Simulation summary

crystal & space group & theory & result \\
\hline
cubic Sc₆In₂O & Fm-3m & r²SCAN & density 4.73 g/cm³; energy above competing phases 24 meV/atom; cohesive energy 4.58 eV/atom; states at Fermi level 0.72 per eV per atom \\
monoclinic Si₇N₉ & P2₁/m & r²SCAN & shear modulus 95 GPa; Young's modulus 240 GPa \\
monoclinic SbOF₂ & C2/c & r2SCAN+rVV10 & density 4.50 g/cm³; energy above competing phases 260 meV/atom; cohesive energy 3.76 eV/atom; states at Fermi level 0.11 per eV per atom \\
tetragonal LiBTe₂ & I-42d & r²SCAN & calculated least direct gap 1.61 eV \\